formula  symmetry  functional  remark  formation energy from the elements [eV atom⁻¹]  measured
BiVSe4  Cm  PBE+D3(BJ)  -  -0.3  -
CuAuZn2Ge2  R3m  PET-OMat-S (machine-learned potential)  -  0.0  -
SiGeO4  Cmmm  DFT-PBEsol  -  -2.3  -
WMoGeSi3  Pm  PET-MAD-S 1.6 (machine-learned potential)  -  -0.3  -
MnFePtPd9  P3m1  PET-OMat-S (machine-learned potential)  -  -0.1  -
SnSi2O6  C222  SevenNet-l3i5 (machine-learned potential)  -  -2.3  -
WMoSi4  I41/amd  MACE-MPA-0 (machine-learned potential)  -  -0.4  -
Mg3CdZn2Te6  Pm  DFT (r2SCAN)  -  -0.8  -
TiMoRu3Co3  P-4m2  revTPSS  doubtful: it includes the strain energy of another functional's geometry  -0.1  -
KLi3H8N4  I-4  DFT (LDA)  doubtful: it includes the strain energy of another functional's geometry  -0.6  -
Ga8Te3Se3S2  Pm  r²SCAN+D3(BJ)  doubtful: it includes the strain energy of another functional's geometry  -0.6  -
TbCo9Si4  I4/mcm  DFT-PBE  -  -0.5  -
RhCuAl2  Fm-3m  DFT-PBE  -  -0.6  -
V2SiN2S2  P-6m2  DFT-PBEsol  -  -1.0  -
Ba2BiTaSe6  Fm-3m  DFT (LDA)  doubtful: it includes the strain energy of another functional's geometry  -1.0  -
Sn2GeSi5  Cmm2  DFT-PBE  -  0.1  -
HfZr2Nb2N5  R3m  PET-MAD-S 1.6 (machine-learned potential)  -  -1.6  -
Ge3Sn  R3m  DFT (r2SCAN)  -  0.1  -
cinnabar-type HgO  -  DFT (LDA)  -  -0.7  formation enthalpy = -21.4 kcal/mol (hexagonal, 298 K)
MnFe5Se6  P-3m1  MACE-MPA-0 (machine-learned potential)  -  -0.1  -
ZnPtAgGa  F-43m  MACE-MPA-0 (machine-learned potential)  -  -0.2  -
HfZrGe2O8  Pmm2  DFT (LDA)  doubtful: it includes the strain energy of another functional's geometry  -2.7  -
Zr2RhAuSn2  R3m  DFT (r2SCAN)  doubtful: it includes the strain energy of another functional's geometry  -0.8  -
HfGeSi2O8  Immm  RPBE  -  -2.3  -